r2SCAN with spin–orbit coupling predicts that n-type carriers in C<sub>4</sub>H<sub>10</sub>CuIN<sub>2</sub> (C2/m, no. 12) has a Seebeck coefficient at 300 K and a carrier concentration of 1e+18 cm⁻³ of -450 μV/K, a Seebeck coefficient at 300 K and a carrier concentration of 1e+19 cm⁻³ of -256 μV/K, a Seebeck coefficient at 300 K and a carrier concentration of 1e+20 cm⁻³ of -95 μV/K and a Seebeck coefficient at 300 K and a carrier concentration of 1e+21 cm⁻³ of -29 μV/K.
HSE06 with spin–orbit coupling gives electrons in hexagonal Rb3Sb (P63/mmc) a Seebeck coefficient at 300 K and a carrier concentration of 1e+18 cm⁻³ of -260 μV/K, a Seebeck coefficient at 300 K and a carrier concentration of 1e+19 cm⁻³ of -100 μV/K and a Seebeck coefficient at 300 K and a carrier concentration of 1e+20 cm⁻³ of -29 μV/K.
r2SCAN with spin–orbit coupling gives p-type carriers in CsNa<sub>2</sub>Cl<sub>3</sub>·2H<sub>2</sub>O (C2/c, no. 15) a Seebeck coefficient at 300 K and a carrier concentration of 1e+18 cm⁻³ of 745 μV/K, a Seebeck coefficient at 300 K and a carrier concentration of 1e+19 cm⁻³ of 546 μV/K, a Seebeck coefficient at 300 K and a carrier concentration of 1e+20 cm⁻³ of 347 μV/K and a Seebeck coefficient at 300 K and a carrier concentration of 1e+21 cm⁻³ of 138 μV/K.
HSE06 with spin–orbit coupling gives p-type carriers in strontium magnesium fluoride (SrMgF<sub>4</sub>) (Cmc2<sub>1</sub>, no. 36) (remark: The holes are so heavy that they may hop rather than move in bands, which the calculation assumes) a Seebeck coefficient at 300 K and a carrier concentration of 1e+18 cm⁻³ of 801 μV/K, a Seebeck coefficient at 300 K and a carrier concentration of 1e+19 cm⁻³ of 603 μV/K, a Seebeck coefficient at 300 K and a carrier concentration of 1e+20 cm⁻³ of 404 μV/K and a Seebeck coefficient at 300 K and a carrier concentration of 1e+21 cm⁻³ of 206 μV/K.
HSE06 with spin–orbit coupling gives p-type carriers in Ba<sub>2</sub>LaInO<sub>5</sub> (Cmc2<sub>1</sub>, no. 36) a Seebeck coefficient at 300 K and a carrier concentration of 1e+18 cm⁻³ of 686 μV/K, a Seebeck coefficient at 300 K and a carrier concentration of 1e+19 cm⁻³ of 488 μV/K, a Seebeck coefficient at 300 K and a carrier concentration of 1e+20 cm⁻³ of 290 μV/K and a Seebeck coefficient at 300 K and a carrier concentration of 1e+21 cm⁻³ of 103 μV/K.
HSE06 with spin–orbit coupling gives p-type carriers in Cs<sub>3</sub>BP<sub>2</sub> (C2/c, no. 15) a Seebeck coefficient at 300 K and a carrier concentration of 1e+18 cm⁻³ of 719 μV/K, a Seebeck coefficient at 300 K and a carrier concentration of 1e+19 cm⁻³ of 520 μV/K, a Seebeck coefficient at 300 K and a carrier concentration of 1e+20 cm⁻³ of 323 μV/K and a Seebeck coefficient at 300 K and a carrier concentration of 1e+21 cm⁻³ of 130 μV/K.
r2SCAN with spin–orbit coupling predicts that n-type carriers in Y<sub>2</sub>AgAuO<sub>4</sub> (P-6m2, no. 187) has a Seebeck coefficient at 300 K and a carrier concentration of 1e+18 cm⁻³ of -482 μV/K, a Seebeck coefficient at 300 K and a carrier concentration of 1e+19 cm⁻³ of -287 μV/K, a Seebeck coefficient at 300 K and a carrier concentration of 1e+20 cm⁻³ of -116 μV/K and a Seebeck coefficient at 300 K and a carrier concentration of 1e+21 cm⁻³ of -11 μV/K.
r2SCAN with spin–orbit coupling predicts that p-type carriers in Ca<sub>2</sub>GeSe<sub>3</sub> (Immm, no. 71) has a Seebeck coefficient at 300 K and a carrier concentration of 1e+18 cm⁻³ of 641 μV/K, a Seebeck coefficient at 300 K and a carrier concentration of 1e+19 cm⁻³ of 443 μV/K, a Seebeck coefficient at 300 K and a carrier concentration of 1e+20 cm⁻³ of 250 μV/K and a Seebeck coefficient at 300 K and a carrier concentration of 1e+21 cm⁻³ of 65 μV/K.